crystal, symmetry, case, theory, remark, result
monoclinic zirconia, "P2₁/c, #14", "cobalt substituting for zirconium, most favourable atomic arrangement for each defect charge", DD-r2SCAN, not checked against measurements, "relaxation volume (charge -1, Fermi level at the valence band top) -1.7 Å³; relaxation volume (charge -1, Fermi level at the conduction band bottom) -2.0 Å³"
gallium nitride, -, "strontium substituting for gallium, most favourable atomic arrangement for each defect charge", HSE06, not checked against measurements, "relaxation volume (charge +1, Fermi level at the valence band top) 16.3 Å³; relaxation volume (charge +1, Fermi level at the conduction band bottom) 22.4 Å³; slope of the formation energy with tensile biaxial strain in the (001) plane (charge +1, Fermi level at the valence band top) -352 meV/%; slope of the formation energy with tensile strain under uniaxial stress along [100] (charge +1, Fermi level at the valence band top, minimum over orientations) -120 meV/%; slope of the formation energy with tensile strain under uniaxial stress along [100] (charge +1, Fermi level at the valence band top, maximum over orientations) -119 meV/%"
cubic BAs, F-43m, "interstitial H, in its lowest form at each charge", HSE06, not checked against measurements, "relaxation volume (charge -1, Fermi level at the valence band top) 6.4 Å³; relaxation volume (charge -1, Fermi level at the conduction band bottom) 7.5 Å³; slope of the formation energy with tensile biaxial strain in the (001) plane (charge -1, Fermi level at the valence band top) -88 meV/%; slope of the formation energy with tensile strain under uniaxial stress along [110] (charge -1, Fermi level at the valence band top, minimum over orientations) -68 meV/%; slope of the formation energy with tensile strain under uniaxial stress along [110] (charge -1, Fermi level at the valence band top, maximum over orientations) -19 meV/%"
Mo, Im-3m, S on Mo's site, r2SCAN, -, relaxation volume (216-site supercell) -2.9 Å³; distance from the defect atom to the nearest Mo atom 2.58 Å; displacement of the S defect atom from the center of its site 0.22 Å; Bader charge of the S defect atom -1.05 e
molybdenum disilicide, "I4/mmm, #139", magnesium substituting for silicon, r2SCAN, -, relaxation volume (225-site supercell) 5.2 Å³; distance from the defect atom to the nearest Si atom 2.59 Å; Bader charge of the Mg defect atom 1.58 e
beta-silicon nitride, -, "interstitial hydrogen, most favourable atomic arrangement for each defect charge", HSE06, not checked against measurements, "relaxation volume (charge +1, Fermi level at the valence band top) 2.0 Å³; relaxation volume (charge +1, Fermi level at the conduction band bottom) 4.3 Å³; slope of the formation energy with tensile biaxial strain in the (001) plane (charge +1, Fermi level at the valence band top) -74 meV/%; slope of the formation energy with tensile strain under uniaxial stress along [100] (charge +1, Fermi level at the valence band top) -21 meV/%"
Zr₄Al₃, "P6/mmm, #191", zirconium on the aluminum site, r2SCAN, -, relaxation volume (189-site supercell) 10.5 Å³; distance from the defect atom to the nearest Al atom 2.78 Å
silver, -, substitutional tungsten, r2SCAN, the same calculation in PBEsol missed its lab check, relaxation volume -0.2 Å³; slope of the formation energy with tensile biaxial strain in the (111) plane 1 meV/%; slope of the formation energy with tensile strain under uniaxial stress along [100] 0 meV/%
IGZO, "P2/m, #10", "pair made of tungsten substituting for indium and a missing gallium atom, cation-ordered structure, lowest-energy configuration for each charge state", HSE06, not checked against measurements, "relaxation volume (charge +1, Fermi level at the valence band top) 4.0 Å³; relaxation volume (charge +1, Fermi level at the conduction band bottom) 7.7 Å³"
aluminum nitride, -, "aluminum self-interstitial, most favourable atomic arrangement for each defect charge", HSE06, not checked against measurements, "relaxation volume (charge +3, Fermi level at the valence band top) 9.3 Å³; relaxation volume (charge +3, Fermi level at the conduction band bottom) 30.3 Å³; slope of the formation energy with tensile biaxial strain in the (001) plane (charge +3, Fermi level at the valence band top) 78 meV/%; slope of the formation energy with tensile strain under uniaxial stress along [100] (charge +3, Fermi level at the valence band top, minimum over orientations) 20 meV/%; slope of the formation energy with tensile strain under uniaxial stress along [100] (charge +3, Fermi level at the valence band top, maximum over orientations) 42 meV/%"
rutile germanium dioxide, -, "interstitial manganese, at the global minimum of its migration energy profile", PBEsol, not checked against measurements, "relaxation volume (charge +3, Fermi level at the valence band top) 19.6 Å³; relaxation volume (charge +3, Fermi level at the conduction band bottom) 44.3 Å³"
monoclinic gallium oxide, -, "pair made of carbon substituting for oxygen and a missing oxygen atom, most favourable atomic arrangement for each defect charge", HSE06, not checked against measurements, "relaxation volume (charge +2, Fermi level at the valence band top) 7.6 Å³; relaxation volume (charge +2, Fermi level at the conduction band bottom) 22.4 Å³; slope of the formation energy with tensile biaxial strain in the (001) plane (charge +2, Fermi level at the valence band top) -227 meV/%; slope of the formation energy with tensile strain under uniaxial stress along [100] (charge +2, Fermi level at the valence band top) -73 meV/%"
L12 Al3Sc, Pm-3m, Hf on Al's site, r2SCAN, not checked against measurements, relaxation volume 11.9 Å³; slope of the formation energy with tensile biaxial strain in the (001) plane (minimum over orientations) -123 meV/%; slope of the formation energy with tensile biaxial strain in the (001) plane (maximum over orientations) -88 meV/%; slope of the formation energy with tensile strain under uniaxial stress along [100] (minimum over orientations) -65 meV/%; slope of the formation energy with tensile strain under uniaxial stress along [100] (maximum over orientations) -37 meV/%
iridium, "Fm3̄m, #225", "interstitial sulfur, lowest-energy site, S coordinated by 6 Ir", r2SCAN, "rough, from a coarse k-mesh", relaxation volume 19.4 Å³
magnesium oxide, -, "pair made of lithium substituting for magnesium and a missing oxygen atom, most favourable atomic arrangement for each defect charge", HSE06, not checked against measurements, "relaxation volume (charge +1, Fermi level at the valence band top) 2.7 Å³; relaxation volume (charge +1, Fermi level at the conduction band bottom) 13.1 Å³; slope of the formation energy with tensile biaxial strain in the (001) plane (charge +1, Fermi level at the valence band top, minimum over orientations) -63 meV/%; slope of the formation energy with tensile biaxial strain in the (001) plane (charge +1, Fermi level at the valence band top, maximum over orientations) -26 meV/%; slope of the formation energy with tensile strain under uniaxial stress along [110] (charge +1, Fermi level at the valence band top, minimum over orientations) -30 meV/%; slope of the formation energy with tensile strain under uniaxial stress along [110] (charge +1, Fermi level at the valence band top, maximum over orientations) -13 meV/%"
tetragonal rutile tin dioxide, -, "missing oxygen atom, most favourable atomic arrangement for each defect charge", r2SCAN, not checked against measurements, relaxation volume (charge 0) 1.2 Å³; slope of the formation energy with tensile biaxial strain in the (001) plane (charge 0) -17 meV/%; slope of the formation energy with tensile strain under uniaxial stress along [100] (charge 0) -3 meV/%
θ-alumina, -, "nitrogen substituting for oxygen, most favourable atomic arrangement for each defect charge", HSE06, not checked against measurements, "relaxation volume (charge +1, Fermi level at the valence band top) 3.9 Å³; relaxation volume (charge +1, Fermi level at the conduction band bottom) 11.2 Å³; slope of the formation energy with tensile biaxial strain in the (001) plane (charge +1, Fermi level at the valence band top) -230 meV/%; slope of the formation energy with tensile strain under uniaxial stress along [100] (charge +1, Fermi level at the valence band top) -133 meV/%"
diamond cubic Si, Fd-3m, "Au on Si's site, in its lowest form at each charge", DD-r2SCAN, the spin is unsure, "relaxation volume (charge 0) 2.3 Å³; slope of the formation energy with tensile biaxial strain in the (001) plane (charge 0, minimum over orientations) -139 meV/%; slope of the formation energy with tensile biaxial strain in the (001) plane (charge 0, maximum over orientations) 42 meV/%; slope of the formation energy with tensile strain under uniaxial stress along [110] (charge 0, minimum over orientations) -110 meV/%; slope of the formation energy with tensile strain under uniaxial stress along [110] (charge 0, maximum over orientations) 20 meV/%"
gallium arsenide, "F4̄3m, #216", "Y on Ga's site at the antiphase boundary on (110), with an in-plane translation away from the ideal structure, q = 0", r2SCAN (VASP), -, relaxation volume (far from the fault) 20.7 Å³
θ-copper dialuminide, -, copper on the aluminum site, RPBE, not checked against measurements, relaxation volume -3.8 Å³; slope of the formation energy with tensile biaxial strain in the (001) plane -1 meV/%; slope of the formation energy with tensile strain under uniaxial stress along [100] 0 meV/%
hexagonal lanthanum oxide, "P3̄m1, #164", "interstitial gallium, at the global minimum of its migration energy profile", DD-r2SCAN, a rival form or path lies close; not checked against measurements, "relaxation volume (charge +1, Fermi level at the valence band top) 17.8 Å³; relaxation volume (charge +1, Fermi level at the conduction band bottom) 18.3 Å³"
zinc-blende Si₀.₅Ge₀.₅, -, "interstitial calcium, ordered phase of the alloy, lowest-energy point on the hopping path", PBEsol, not checked against measurements, "relaxation volume (charge +2, Fermi level at the valence band top) 26.2 Å³; relaxation volume (charge +2, Fermi level at the conduction band bottom) 20.0 Å³"
HfSiO4, I41/amd, "Si on Hf's site, in its lowest form at each charge", r2SCAN, not checked against measurements, "relaxation volume (charge 0) -11.9 Å³; slope of the formation energy with tensile biaxial strain in the (001) plane (charge 0) 430 meV/%; slope of the formation energy with tensile strain under uniaxial stress along [100] (charge 0, minimum over orientations) 180 meV/%; slope of the formation energy with tensile strain under uniaxial stress along [100] (charge 0, maximum over orientations) 228 meV/%"
B2 ruthenium aluminide, -, zirconium substituting for aluminum, PBEsol, not checked against measurements, relaxation volume 7.9 Å³; slope of the formation energy with tensile biaxial strain in the (001) plane -114 meV/%; slope of the formation energy with tensile strain under uniaxial stress along [100] -39 meV/%